Simulation summary

crystal & symmetry & method & electronic dielectric constant & refractive index (RI) & optical birefringence & sub-bandgap reflectance & electronic polarizability α$_e$ [Å³ per formula unit] \\
\hline
YAs$_3$O$_9$ & #9 & HSE06 & 2.66 & 1.63 & 0.031 & 0.057 & 18.0 \\